Simulation summary

At the r²SCAN ΔSCF on r²SCAN+rVV10 geometries level, a surface Ga atom (bonded to 3 O, and to F of the adsorbate; 0.1 Å below the adsorbate-free surface's top heavy atom; Ga-O 1.80 to 1.88 Å, Ga-adsorbate F 1.89 Å) beside reacted HF (split into F (on Ga) and H (on O)) on clean β-Ga2O3(010) surface (θ = 0.73 nm⁻²) (remark: its lab check passed, but had no case like this; the surface is metastable, as it has a lower form; other products may be lower) shows a Ga 2p3/2 binding energy shift relative to the substrate peak of 1.07 eV, an initial-state part of BE(Ga 2p3/2) − BE(substrate Ga 2p3/2) of 0.79 eV and a final-state component of the Ga 2p3/2 CLS (referenced to the substrate line) of 0.28 eV. According to PBEsol ΔSCF on r²SCAN+rVV10 geometries, a surface Ga atom (bonded to 3 As, and to C of the adsorbate; 0.1 Å below the adsorbate-free surface's top heavy atom) beside the adsorbed product of the step AlMe3 → AlMe2* + Me* on clean GaAs(110) (θ = 0.74 nm⁻²) (remark: its lab check passed, but had no case like this; the product may have lower forms) has a Ga 2p3/2 binding energy shift relative to the substrate peak of -0.30 eV.